The (11-20) surface of LaTlSeTe (R3m) (8.9 Å film) was studied in HSE06, where its ionisation energy equals 4.85 eV.
strontium zirconate(001) (C2/c) (5.5-Å-thick slab) was studied in PBEsol, where its ionisation energy equals 5.97 eV.
Within rev-vdW-DF2, a 2D sheet of I6 Li2 Pd1 (P3̄1m) (number of layers: 2) is found to have an ionisation energy of 6.27 eV.
Within HSE03, ordered Ga₀.₆Al₀.₄As(100) (I4̄m2) (6.0-Å-thick slab) is found to have an ionisation energy of 5.48 eV.
The (110) surface of SrCaSi (F-43m) (7.8 Å film) was studied in MS-PBEl, where its ionisation energy equals 3.05 eV.
Within HSE06, Be1 Cd1 Se2(100) (Pna2₁) (13.5-Å-thick slab) is found to have an ionisation energy of 6.38 eV.
The (110) surface of SrScCuSeTe2 (Cmcm) (4.0 Å film) was studied in TM, where its ionisation energy equals 4.76 eV.
Within r2SCAN, Ba1 C1 F1(010) (C2/m) (10.8-Å-thick slab) (remark: doubtful: the cell isn't fully relaxed) is found to have an ionisation energy of 4.13 eV.
Within PBEsol, Lu1 O4 Y1(010) (Cm) (9.1-Å-thick slab) is found to have an ionisation energy of 4.07 eV.
Within HSE06, Cs2 F6 Ru1 Tl1(110) (Fm3̄m) (13.0-Å-thick slab) is found to have an ionisation energy of 5.11 eV.
Within r2SCAN+D3(BJ), a 2D sheet of Bi2 S2 Te1 (R3m) (number of layers: 2) (remark: doubtful) is found to have an ionisation energy of 6.50 eV.
The (11-20) surface of HgInPSe (R3m) (12.6 Å film) was studied in HISS, where its ionisation energy equals 6.02 eV.